According to rev-vdW-DF2, Ru(CH2CHCH2)* → Ru* + CH2CHCH2* on the Ru(0001) surface has a Ru-C bond length in the transition state (breaking bond) of 2.93 angstrom, a magnitude of the TS imaginary frequency with the slab atoms held fixed of 57 cm^-1, a Bader charge on the adsorbate in the transition state (net) of -0.49 e and a zero-point energy contribution to the forward activation barrier of -0.11 eV.